r²SCAN+rVV10 predicts that hydroxylated rutile SnO2(110), with 4.7 terminal OH and 4.7 bridging OH per nm², after adsorbing 1.6 HCl per nm² (1.29 nm^2 surface supercell) (remark: sensitive to the slab's thickness) has a mean net atomic charge (Bader) before modification, surface Sn that gains 1 added Cl neighbours of 2.60 e, a Q_Bader (mean, after modification) of surface Sn bonded to 1 added Cl of 2.54 e, an average backbond length to O before the modification for surface Sn bound to 1 of the added Cl (intact backbonds only) of 2.078 Å and a mean interatomic distance along intact Sn–O back bonds in the modified surface, for surface Sn binding 1 added Cl of 2.063 Å. r²SCAN+rVV10 predicts that originally adsorbate-free Si(100) with buckled dimer rows in p(2×2) order, with 5.1 F nm⁻² added by adsorption (1.18 nm^2 surface supercell) has a mean net atomic charge (Bader) before modification, surface Si that gains 1 added F neighbours of -0.02 e, a Q_Bader (mean, after modification) of surface Si bonded to 1 added F of 0.89 e, an average initial length of the Si–Si back bonds left unbroken by the modification, for surface Si atoms that bond to 1 added F of 2.352 Å and a mean Si–Si back-bond length after modification, intact back bonds of surface Si bonded to 1 added F of 2.376 Å. r²SCAN+rVV10 gives HBr-treated bixbyite In₂O₃(111) (bare before treatment, 3.4 HBr/nm² adsorbed) (1.78 nm^2 surface supercell) a mean net atomic charge (Bader) before modification, surface O that gains 1 added H neighbours of -1.25 e, a Q_Bader (mean, after modification) of surface O bonded to 1 added H of -1.28 e, an average backbond length to In before the modification for surface O bound to 1 of the added H (intact backbonds only) of 2.137 Å and a mean interatomic distance along intact O–In back bonds in the modified surface, for surface O binding 1 added H of 2.265 Å. r²SCAN+rVV10 gives NH₂/NH-terminated a-Si₃N₄ with 1.7 HCl/nm² adsorbed (rearranged structure) (1.16 nm^2 surface supercell) (remark: a rebuilt layer, which a real surface needn't reach; one patch of a glass that a learned potential made) a mean net Bader charge before modification, lifted surface Si atoms bonded to 1 added Cl atoms of 3.19 e, an average Bader atomic charge after the modification, for lifted surface Si bonded to 1 of the added Cl of 3.17 e, a d_avg of uncleaved silicon–nitrogen back bonds before the surface is modified (surface Si subsequently raised and coordinated by 1 added Cl) of 1.715 Å and an average length of the intact Si–N back bonds after surface modification (lifted surface Si bonded to 1 added Cl) of 1.726 Å. r²SCAN+rVV10 predicts that initially bare Si0.5Ge0.5(100), with buckled dimers (p(2×2)), after adsorbing 3.3 HCl per nm² (1.23 nm^2 surface supercell) (remark: one random arrangement of the alloy) has a mean net atomic charge (Bader) before modification, surface Ge that gains 1 added H neighbours of 0.03 e, a Q_Bader (mean, after modification) of surface Ge bonded to 1 added H of 0.18 e, a mean length of the intact back bonds to Ge, Si before the modification (surface Ge bonded to 1 H of the added atoms) of 2.488 Å and a mean length of the intact back bonds to Ge, Si after the modification (surface Ge bonded to 1 H of the added atoms) of 2.433 Å. r²SCAN+rVV10 predicts that the hydroxylated (001) surface of anatase TiO₂, carrying 4.7 terminal OH per nm², with 3.1 HF per nm² adsorbed (1.28 nm^2 surface supercell) has a mean net atomic charge (Bader) before modification, surface O that gains 1 added H neighbours of -1.17 e and a Q_Bader (mean, after modification) of surface O bonded to 1 added H of -1.24 e. r²SCAN+rVV10 gives the clean Mo(100) surface after uptake of 20.2 F atoms/nm² (0.79 nm^2 surface supercell) (remark: a rebuilt layer, which a real surface needn't reach; r2SCAN+rVV10's magnetism here may be an artefact) a mean net Bader charge before modification, lifted surface Mo atoms bonded to 6 added F atoms of -0.10 e and an average Bader atomic charge after the modification, for lifted surface Mo bonded to 6 of the added F of 2.82 e. r²SCAN+rVV10 gives OH-terminated a-SiO₂ (rearranged) after substitution of Cl for 1.4 OH per nm² (1.45 nm^2 surface supercell) (remark: one patch of a glass that a learned potential made) a mean net atomic charge (Bader) before modification, surface Si that gains 1 added Cl neighbours of 3.35 e, a Q_Bader (mean, after modification) of surface Si bonded to 1 added Cl of 3.29 e, an average backbond length to O before the modification for surface Si bound to 1 of the added Cl (intact backbonds only) of 1.630 Å and a mean interatomic distance along intact Si–O back bonds in the modified surface, for surface Si binding 1 added Cl of 1.625 Å. r²SCAN+rVV10 predicts that the clean Pt(110) surface after uptake of 9.2 Cl atoms/nm² (0.87 nm^2 surface supercell) (remark: its electronic state is in doubt; r2SCAN+rVV10's magnetism here may be an artefact) has a mean net atomic charge (Bader) before modification, surface Pt that gains 1 added Cl neighbours of -0.03 e, a Q_Bader (mean, after modification) of surface Pt bonded to 1 added Cl of 0.21 e, an average initial length of the Pt–Pt back bonds left unbroken by the modification, for surface Pt atoms that bond to 1 added Cl of 2.706 Å and a mean Pt–Pt back-bond length after modification, intact back bonds of surface Pt bonded to 1 added Cl of 2.743 Å. r²SCAN+rVV10 predicts that bare RuAl(110) following sulfur adsorption, 8.0 × 10¹⁴ cm⁻² S added (1.00 nm^2 surface supercell) (remark: r2SCAN+rVV10's magnetism here may be an artefact) has a mean net atomic charge (Bader) before modification, surface Ru that gains 2 added S neighbours of -1.83 e, a Q_Bader (mean, after modification) of surface Ru bonded to 2 added S of -1.14 e, an average backbond length to Al before the modification for surface Ru bound to 2 of the added S (intact backbonds only) of 2.577 Å and a mean interatomic distance along intact Ru–Al back bonds in the modified surface, for surface Ru binding 2 added S of 2.625 Å. r²SCAN+rVV10 predicts that AlN(101̄0), initially unterminated, after 2.2 N/nm² were exchanged for 3 Cl each (0.93 nm^2 surface supercell) has a mean net atomic charge (Bader) before modification, surface Al that gains 1 added Cl neighbours of 2.45 e, a Q_Bader (mean, after modification) of surface Al bonded to 1 added Cl of 2.49 e, an average backbond length to N before the modification for surface Al bound to 1 of the added Cl (intact backbonds only) of 1.837 Å and a mean interatomic distance along intact Al–N back bonds in the modified surface, for surface Al binding 1 added Cl of 1.873 Å. r²SCAN+rVV10 gives GaN(101̄0), initially unterminated, after 4.1 N/nm² were exchanged for 3 Cl each (0.99 nm^2 surface supercell) (remark: a rebuilt layer, which a real surface needn't reach) a mean net Bader charge before modification, lifted surface Ga atoms bonded to 3 added Cl atoms of 1.62 e and an average Bader atomic charge after the modification, for lifted surface Ga bonded to 3 of the added Cl of 1.64 e. r²SCAN+rVV10 gives HCl-treated amorphous HfO₂ (bare before treatment, 15.1 HCl/nm² adsorbed) (1.20 nm^2 surface supercell) (remark: a rebuilt layer, which a real surface needn't reach; one patch of a glass that a learned potential made) a mean net Bader charge before modification, lifted surface O atoms bonded to 1 added H atoms of -1.36 e, an average Bader atomic charge after the modification, for lifted surface O bonded to 1 of the added H of -1.29 e, a d_avg of uncleaved oxygen–hafnium back bonds before the surface is modified (surface O subsequently raised and coordinated by 1 added H) of 2.258 Å and an average length of the intact O–Hf back bonds after surface modification (lifted surface O bonded to 1 added H) of 2.063 Å. r²SCAN+rVV10 gives initially pristine α-Al₂O₃(0001) with HBr adsorbed at 2.9 nm⁻² (1.37 nm^2 surface supercell) a mean net atomic charge (Bader) before modification, surface O that gains 1 added H neighbours of -1.71 e, a Q_Bader (mean, after modification) of surface O bonded to 1 added H of -1.53 e, an average backbond length to Al before the modification for surface O bound to 1 of the added H (intact backbonds only) of 1.791 Å and a mean interatomic distance along intact O–Al back bonds in the modified surface, for surface O binding 1 added H of 1.961 Å. r²SCAN+rVV10 gives initially bare TiN(100), after adsorbing 11.2 Cl per nm² (0.71 nm² cell) (remark: a rebuilt layer, which a real surface needn't reach) a mean net atomic charge (Bader) before modification, surface Ti that gains 1 added Cl neighbours of 1.84 e, a Q_Bader (mean, after modification) of surface Ti bonded to 1 added Cl of 1.99 e, an average backbond length to N before the modification for surface Ti bound to 1 of the added Cl (intact backbonds only) of 2.092 Å and a mean interatomic distance along intact Ti–N back bonds in the modified surface, for surface Ti binding 1 added Cl of 2.130 Å. r²SCAN+rVV10 predicts that the initially bare monoclinic ZrO₂ (1̄11) surface after exchanging 10.5 O nm⁻² for 2 F apiece (1.33 nm^2 surface supercell) (remark: a rebuilt layer, which a real surface needn't reach) has a mean net Bader charge before modification, lifted surface Zr atoms bonded to 7 added F atoms of 2.65 e and an average Bader atomic charge after the modification, for lifted surface Zr bonded to 7 of the added F of 2.88 e. r²SCAN+rVV10 gives hydroxylated β-Ga₂O₃(010) (initially 5.8 terminal and 5.8 bridging OH/nm²) with 8.7 OH/nm² replaced by Cl (1.37 nm^2 surface supercell) (remark: a rebuilt layer, which a real surface needn't reach) a mean net atomic charge (Bader) before modification, surface Ga that gains 1 added Cl neighbours of 1.97 e, a Q_Bader (mean, after modification) of surface Ga bonded to 1 added Cl of 1.92 e, an average backbond length to O before the modification for surface Ga bound to 1 of the added Cl (intact backbonds only) of 1.900 Å and a mean interatomic distance along intact Ga–O back bonds in the modified surface, for surface Ga binding 1 added Cl of 1.905 Å. r²SCAN+rVV10 gives chlorine-modified Y₂O₃(111) (bixbyite, bare starting surface, 6.2 substitutions/nm², each replacing one O with 2 Cl) (1.94 nm^2 surface supercell) (remark: a rebuilt layer, which a real surface needn't reach) a mean net atomic charge (Bader) before modification, surface Y that gains 3 added Cl neighbours of 2.18 e, a Q_Bader (mean, after modification) of surface Y bonded to 3 added Cl of 2.18 e, an average backbond length to O before the modification for surface Y bound to 3 of the added Cl (intact backbonds only) of 2.247 Å and a mean interatomic distance along intact Y–O back bonds in the modified surface, for surface Y binding 3 added Cl of 2.252 Å. r²SCAN+rVV10 predicts that 4H-SiC(0001), with one H on each top Si atom, after adsorbing 24.4 O per nm² (0.98 nm^2 surface supercell) (remark: a rebuilt layer, which a real surface needn't reach; on the hexagonally stacked one of this polytype's two terraces) has a mean net atomic charge (Bader) before modification, surface Si that gains 1 added O neighbours of 2.89 e, a Q_Bader (mean, after modification) of surface Si bonded to 1 added O of 3.02 e, an average backbond length to C before the modification for surface Si bound to 1 of the added O (intact backbonds only) of 1.885 Å and a mean interatomic distance along intact Si–C back bonds in the modified surface, for surface Si binding 1 added O of 1.876 Å. r²SCAN+rVV10 gives the clean Ni(110) surface after uptake of 17.7 H atoms/nm² (0.68 nm^2 surface supercell) (remark: its electronic state is in doubt) a mean net atomic charge (Bader) before modification, surface Ni that gains 1 added H neighbours of -0.03 e, a Q_Bader (mean, after modification) of surface Ni bonded to 1 added H of 0.09 e, an average initial length of the Ni–Ni back bonds left unbroken by the modification, for surface Ni atoms that bond to 1 added H of 2.443 Å and a mean Ni–Ni back-bond length after modification, intact back bonds of surface Ni bonded to 1 added H of 2.456 Å. r²SCAN+rVV10 predicts that a MgO(100) slab with 2.8 HBr per nm² adsorbed on its originally bare surface (1.41 nm^2 surface supercell) (remark: a rebuilt layer, which a real surface needn't reach) has a mean net atomic charge (Bader) before modification, surface O that gains 1 added H neighbours of -1.74 e, a Q_Bader (mean, after modification) of surface O bonded to 1 added H of -1.53 e, an average backbond length to Mg before the modification for surface O bound to 1 of the added H (intact backbonds only) of 2.103 Å and a mean interatomic distance along intact O–Mg back bonds in the modified surface, for surface O binding 1 added H of 2.163 Å. r²SCAN+rVV10 predicts that initially bare wurtzite ZnO(101̄0) with 0.7 O per 100 Å² replaced by S (1.34 nm^2 surface supercell) has a mean net atomic charge (Bader) before modification, surface Zn that gains 1 added S neighbours of 1.27 e, a Q_Bader (mean, after modification) of surface Zn bonded to 1 added S of 1.16 e, an average backbond length to O before the modification for surface Zn bound to 1 of the added S (intact backbonds only) of 1.959 Å and a mean interatomic distance along intact Zn–O back bonds in the modified surface, for surface Zn binding 1 added S of 1.956 Å. r²SCAN+rVV10 predicts that bare NiAl(110) following sulfur adsorption, 8.7 × 10¹⁴ cm⁻² S added (0.92 nm^2 surface supercell) (remark: a rebuilt layer, which a real surface needn't reach) has a mean net Bader charge before modification, lifted surface Al atoms bonded to 3 added S atoms of 1.51 e, an average Bader atomic charge after the modification, for lifted surface Al bonded to 3 of the added S of 2.26 e, a d_avg of uncleaved aluminum–nickel back bonds before the surface is modified (surface Al subsequently raised and coordinated by 3 added S) of 2.482 Å and an average length of the intact Al–Ni back bonds after surface modification (lifted surface Al bonded to 3 added S) of 2.603 Å. r²SCAN+rVV10 gives OH-bearing a-InGaZnO₄ + 5.2 HF(ads)/nm² in a rearranged geometry (1.16 nm^2 surface supercell) (remark: a rebuilt layer, which a real surface needn't reach; one patch of a glass that a learned potential made) a mean net atomic charge (Bader) before modification, surface In that gains 1 added F neighbours of 1.98 e, a Q_Bader (mean, after modification) of surface In bonded to 1 added F of 2.03 e, an average backbond length to O before the modification for surface In bound to 1 of the added F (intact backbonds only) of 2.182 Å and a mean interatomic distance along intact In–O back bonds in the modified surface, for surface In binding 1 added F of 2.166 Å.